## Ti7V3Si6 in P-62m
HSEsol results
D(E) averaged from about 0.4 eV below to about 0.4 eV above EF: 0.363 states/eV per atom
spin polarisation of the electronic states near the Fermi level: 1.24 %
highest spin moment of any atom: 1.616 μB

## AgAlO2 in I-42d
MACE-MPA-0 (machine-learned potential) results
shear modulus (VRH average): 22.83 GPa
Hill-averaged Young's modulus: 63.55 GPa
C11: 128.0 GPa
C12: 92.07 GPa
C13: 83.26 GPa
C33: 115.0 GPa

## Cs2MgCrH6 in P-3m1, neutral Cs interstitial, 30-atom cell
DFT (PBEsol) results
total spin moment per cell: 4.999 μB
highest spin moment of any atom: 1.670 μB

## MnFe2Ni3(010) surface in Amm2, 5.2 Å thick
DFT (r2SCAN) results
D(E) averaged from about 0.2 eV below to about 0.2 eV above EF: 0.853 states/eV per atom
highest spin moment of any atom: 4.000 μB

## CaLa2Cu2O6 in I4/mmm
r2SCAN+D3(BJ) results
computed band gap Eg: 0.00 eV

## KFeSSe in P2, Va_Fe^{0} (site 2 of 2), 48-atom supercell, elemental reference states
MACE-MPA-0 (machine-learned potential) results
ΔEf: 1.55 eV

## Ti3AlC2 in P6_3/mmc, Ni_Al, substituted fraction x = 1/8
r2SCAN+rVV10 results
D(E) averaged from about 0.4 eV below to about 0.4 eV above EF: 0.362 states/eV per atom

## IrB in Pnma, (010) surface, 5.7 Å film
hybrid DFT (HSE06) results
work function φ: 5.24 eV

## Pt10InGa5 in P2/m
hybrid DFT (HSE06) results
cell volume per atom: 15.3 Å³ per atom

## LaYPd2In4(010) surface in Amm2, 11.4 Å thick
hybrid DFT (HSE06) results
work function φ: 3.85 eV

## NbMo5Ir2 in P-4m2
DFT (PBEsol) results
D(E) averaged from about 0.4 eV below to about 0.4 eV above EF: 1.063 states/eV per atom

## Ca2LaFeO6 in R-3
hybrid DFT (HSE06) results
remark: not the ground state
computed max. energy gap near EF: 2.351 eV
computed HOMO-LUMO gap: 2.351 eV
highest spin moment of any atom: 2.867 μB

## La2ZnPtO6 in P21/c, (010) surface, 5.7 Å film
DFT (PBEsol) results
surface formation energy: 1.35 J/m²

## V11Mo(001) surface in Immm, 12.6 Å thick
DFT (PBEsol) results
D(E) averaged from about 0.2 eV below to about 0.2 eV above EF: 1.542 states/eV per atom

## PtGaAl4 in I41/amd, (110) surface, 10.5 Å film
r2SCAN+SOC results
computed band gap Eg: 0.00 eV

## CrSi in P4/nmm, Va_Si^{0}, Cr-rich limit, 32-atom supercell
PET-OMat-S (machine-learned potential) results
ΔEf: 1.51 eV

## Sc2SiTe(10-10) surface in R-3m, 3.4 Å thick
DFT (PBEsol) results
D(E) averaged from about 0.2 eV below to about 0.2 eV above EF: 0.623 states/eV per atom

## NbCr2Se6, Va_Se^{0} (next to 1 Cr and 2 Nb) in a sheet, calculated in a cell of 27 atoms
DFT (r2SCAN) results
D(E) averaged from about 0.4 eV below to about 0.4 eV above EF: 0.346 states/eV per atom
spin polarisation of the electronic states near the Fermi level: 28.40 %
total spin moment per cell: 14.88 μB
highest spin moment of any atom: 2.642 μB

## CaMgCu(100) surface in Pbcm, 17.1 Å thick
DFT (PBEsol) results
D(E) averaged from about 0.2 eV below to about 0.2 eV above EF: 0.602 states/eV per atom

## ScRuPtSn in I-4m2, Pt_Sn^{0}, calculated in a cell of 32 atoms
hybrid DFT (HSE06) results
D(E) averaged from about 0.4 eV below to about 0.4 eV above EF: 0.272 states/eV per atom

## Mg3Zn2In, (110) film, about 9 Å thick (on the ordered crystal's own axes), with Ca for the outermost Mg
DFT (r2SCAN) results
D(E) averaged from about 0.2 eV below to about 0.2 eV above EF: 0.400 states/eV per atom

## Zn5S2SeTe2 in Cm, Va_Te^{0} (site 2 of 2), 30-atom supercell, elemental reference states
r2SCAN+SOC results
remark: doubtful: it includes the strain energy of another functional's geometry
ΔEf: 3.11 eV

## SrMgRh4 in F-43m, neutral Rh vacancy, 24-atom cell, from the pure elements
DFT (LDA) results
remark: doubtful: it includes the strain energy of another functional's geometry
ΔEf: 1.12 eV

## Pb2CdSn2S5 in R-3m, (11-20) surface, 4.1 Å film
DFT (r2SCAN) results
surface formation energy: 0.12 J/m²